Formula, Space group, Method, Remark, Enthalpy of mixing ΔH_mix from the Immm end members Zn2Ga3Al3 and Zn2Ga3In3 [meV per atom]
intermetallic Zn4Ga6AlIn5, "C2/m, monoclinic", DFT (r2SCAN), doubtful: the cell and its end members may not have kept one structure, 26.94